{"compound": "MoRu3Si4", "space_group": "#187", "method": "GGA-PBEsol", "enthalpy of formation [eV per atom]": -0.52}
{"compound": "Y2ScIn3AlGaN8", "space_group": "#8", "method": "r²SCAN", "remark": "doubtful: it includes the strain energy of another functional's geometry", "enthalpy of formation [eV per atom]": -0.81}
{"compound": "TaNbP2", "space_group": "Imm2", "method": "GGA-PBEsol", "enthalpy of formation [eV per atom]": -1.07}
{"compound": "Cd2SSe", "space_group": "#160", "method": "SevenNet-l3i5 (machine-learned potential)", "enthalpy of formation [eV per atom]": -0.63}
{"compound": "LiTaO3", "space_group": "#12", "method": "r²SCAN", "enthalpy of formation [eV per atom]": -2.91, "observed": "LiTaO3 (hexagonal, R3c): formation enthalpy -1419.2 kJ/mol (298 K)"}
{"compound": "W2Ag", "space_group": "P-3m1", "method": "GGA-PBE", "enthalpy of formation [eV per atom]": 0.56}
{"compound": "α-Na2MoO4", "method": "GGA-PBEsol", "enthalpy of formation [eV per atom]": -2.08, "observed": "formation enthalpy -1467.7 kJ/mol"}
{"compound": "Sb2Te2Se", "system": "2D form", "method": "GGA-PBEsol", "enthalpy of formation [eV per atom]": -0.10}